Computed values

Y5O (space group No. 166) | SevenNet-l3i5 (machine-learned potential) | bulk modulus K 46 GPa